Crystal & System & Method & Remark & Highest occupied level of the slab's upper half (relative to vacuum) [eV] & Lowest unoccupied level of the slab's upper half (relative to vacuum) [eV] \\
\hline
F-terminated Si(111) (one F per top Si atom) with 1.7 F per nm² additionally adsorbed & cell area 1.15 nm² & r²SCAN+rVV10 & a rebuilt layer, which a real surface needn't reach; this method missed its lab check on level shifts & -6.74 & -5.49 \\
initially clean InP(110) after adsorption of 4.1 Br atoms per nm² & cell area 1.47 nm² & r²SCAN+rVV10 & a rebuilt layer, which a real surface needn't reach; this method missed its lab check on level shifts & -6.12 & -4.96 \\
α-quartz SiO2(10-10) with 7.6 vicinal silanols per nm², after adsorbing 4.6 HCl per nm² & cell area 1.31 nm² & r²SCAN+rVV10 & - & -8.48 & -1.76 \\
rearranged form of fluorinated α-Al2O3(1-102), with terminal F and bridging F, after adsorbing 6.6 HF per nm² & cell area 1.22 nm² & r²SCAN+rVV10 & a rebuilt layer, which a real surface needn't reach & -7.81 & -1.49 \\
Ge(100)-(2×1) surface with every dimer terminated by one H per atom, loaded with 4.7 HCl/nm² & cell area 1.28 nm² & HSE06//r²SCAN+rVV10 & a rebuilt layer, which a real surface needn't reach; r2SCAN+rVV10 missed its lab check on level shifts & -6.19 & -4.23 \\
β-Si3N4(10-10) with 4.5 NH2 and 4.5 NH per nm², in which Cl has replaced 3.0 NH2 per nm² & cell area 1.32 nm² & r²SCAN+rVV10 & - & -5.67 & -1.15 \\
initially clean m-WO3(001) after O → 2 Cl exchange at 2.8 O sites per nm² & cell area 1.08 nm² & r²SCAN+rVV10 & - & -8.00 & -6.60 \\